Within r2SCAN+rVV10, the etch step *OH + *OH → *O + H2O(g) (H2O forming from OH and a neighbouring OH; once the site has reacted with 2 HF) on bare MgO(100) (1.41 nm² cell) (remark: the initial surface may have a lower form) is found to have a zero-point correction to the reaction energy (to the separated products) of -0.07 eV.
Within r2SCAN+rVV10, the etch step *MoOF2 + *F → MoOF3(g) (the Mo is an adatom, and takes F from the terrace) on Mo(110) at a terrace loading of 3.6 F/nm² (1.12 nm² cell) (remark: the open-shell product is less sure) is found to have a ZPE correction to ΔE<sub>r</sub> to the separated products of -0.03 eV.
The etch step (*N)2SiF2 + HF(g) → (*N)SiF3 + *NH (HF breaking the Si-N back bond; once the site has reacted with 1 HF) on a-Si<sub>3</sub>N<sub>4</sub> with 4.3 NH<sub>2</sub>/nm² and 4.3 NH/nm² (at the Si that starts bonded to F at 1.59, F at 1.61, N at 1.73 and N at 1.75 Å, whose 1.73 Å bond breaks, 1.16 nm² cell) was studied in r2SCAN+rVV10 (remark: its edge-sharing tetrahedra may be unusually reactive; one patch of a glass that a learned potential made; one site of one small amorphous model; the surface is metastable, as it has a lower form), where its ΔE<sub>ZPE</sub> for forming the product from the separated reactants equals 0.14 eV.
The etch step F2(g) → F (on a further Si and a further Si) + F (on its neighbour Si), with the surface's Si-Si parted (the first reaction of F2 near the Ge-Si dimer bond of (*Si)2(*SiH)GeH; Ge in place of the reacting Si atom) on (2×1)-reconstructed Si(100) carrying one H on every dimer atom (1.18 nm² cell) was studied in r2SCAN+rVV10, where its reaction ZPE change, ΔZPE_rxn (product minus separated reactants) equals 0.04 eV.
The etch step (*Ge)2GeH2 + H(g) → (*Ge)GeH3 + *Ge• (H• breaking the Ge-Ge back bond; once the site has reacted with 1 H2) on Si<sub>0.5</sub>Ge<sub>0.5</sub>(100)-(2×1) with one H per dimer atom (1.22 nm² cell) was studied in r2SCAN+rVV10 (remark: one random arrangement of the alloy), where its reaction ZPE change, ΔZPE_rxn (product minus separated reactants) equals 0.19 eV.
The reaction O-Hf(NMe2)3* + H2O → O-Hf(NMe2)2(OH)* + HNMe2 (co-reactant's ligand exchange; following O-H* + Hf(NMe2)4 → O-Hf(NMe2)3* + HNMe2; the grafted Hf is bonded to one O and one OH of the surface) on amorphous InGaZnO<sub>4</sub> with 6.9×10¹⁴ OH/cm² (1.16 nm² cell) was studied in r2SCAN+rVV10 (remark: one patch of a glass that a learned potential made; other bonds change too), where its zero-point correction to ΔE<sub>rxn</sub>, from the separated reactants to the separated products equals 0.15 eV.
Within r2SCAN+rVV10, the reaction Hf-O + H2 → Hf-H + H-O of one molecule with one Hf-O bond in HfO<sub>2</sub> in the amorphous state (at one 2.35 Å bond picked for a low transition state, with the attacked Hf bonded to 6 O, and the leaving O to 3 Hf at angles of 101° and 139° to the bond) (remark: a learned potential made the glass; other bonds change too) is found to have a zero-point energy correction to the reaction energy (relative to the free gas and the empty glass) of 0.26 eV.
The etch step *Ir + *OH + HCl(g) → *Ir-Cl + H2O(g) (HCl turning OH into H2O; once the site has reacted with 1 HCl) on adsorbate-free IrO<sub>2</sub>(110) (1.20 nm² cell) was studied in r2SCAN+rVV10, where its change in zero-point energy from the separated reactants to the separated products equals 0.00 eV.
The reaction GaMe3 → GaMe2* + Me* (dissociative adsorption) on bare Ru(0001) (1.01 nm² cell) was studied in r2SCAN+rVV10 (remark: other bonds change too), where its difference in zero-point energy between the product and the separated reactants (product minus reactants) equals -0.02 eV.
The reaction Si-N + HF → Si-F + H-N of one molecule with one Si-N bond in Si<sub>4</sub>O<sub>5</sub>N<sub>2</sub> in the amorphous state (at one 1.62 Å bond picked for a low transition state, with the attacked Si bonded to 3 N and 1 O, and the leaving N to 2 Si at an angle of 142° to the bond) was studied in r2SCAN+rVV10 (remark: a learned potential made the glass; the attacked bond doesn't fully break), where its zero-point energy correction to the reaction energy (relative to the free gas and the empty glass) equals 0.13 eV.
Within r2SCAN+rVV10, the ligand transfer O* + Hhfac → O-H* + hfac*, which hands hfac to a top Al atom (originally bonded to 3 O) on bare alpha-Al<sub>2</sub>O<sub>3</sub>(0001) (1.37 nm² cell) is found to have a reaction ZPE change, ΔZPE_rxn (product minus separated reactants) of 0.00 eV.
Within r2SCAN+rVV10, the reaction Si2H6 → SiH3* + SiH3* (dissociative adsorption) on clean Rh(111) (0.99 nm² cell) (remark: other bonds change too; r2SCAN+rVV10's magnetism here may be an artefact) is found to have a difference in zero-point energy between the product and the separated reactants (product minus reactants) of -0.18 eV.
Within r2SCAN+rVV10, the reaction Y-O + HF → Y-F + H-O of one molecule with one Y-O bond in Y<sub>2</sub>O<sub>3</sub> in the amorphous state (at one 2.21 Å bond picked as typical, with the attacked Y bonded to 6 O, and the leaving O to 4 Y at angles of 94°, 106° and 132° to the bond) (remark: a learned potential made the glass; other bonds change too; the molecule falls apart with no barrier; the attacked bond doesn't fully break) is found to have a zero-point energy correction to the reaction energy (relative to the free gas and the empty glass) of 0.10 eV.
Within r2SCAN+rVV10, the etch step *SnF + HCl(g) → *SnF-Cl + H (on 1 F) (HCl splitting its H-Cl bond) on fluorinated rutile SnO2(110), with 4.7 terminal F and 4.7 bridging F per nm² (1.29 nm² cell) (remark: other bonds change too; sensitive to the slab's thickness; the product isn't quite the equation's) is found to have a reaction ZPE change, ΔZPE_rxn (product minus separated reactants) of 0.10 eV.
The reaction O-H* + SiMe3(NMe2) → O-SiMe3* + HNMe2 (first ligand exchange) on α-quartz SiO2(10-10) with 7.6 vicinal silanols per nm² (1.31 nm² cell) was studied in r2SCAN+rVV10 (remark: other bonds change too), where its zero-point correction to ΔE<sub>rxn</sub>, from the separated reactants to the separated products equals 0.03 eV.
The reaction B-N + NH3 → B-NH2 + H-N of one molecule with one B-N bond in amorphous SiBCN with 8% H (modelled as Si28B24N54C8H10) (at one 1.48 Å bond picked for a low transition state, with the attacked B bonded to 2 N and 1 C, and the leaving N to 2 B and 1 Si at angles of 102° and 112° to the bond) was studied in r2SCAN+rVV10 (remark: the glass is a bond-switching model; other bonds change too; this glass's gap and easiest reactions may be those of defects; the molecule falls apart with next to no barrier), where its zero-point energy correction to the reaction energy (relative to the free gas and the empty glass) equals 0.13 eV.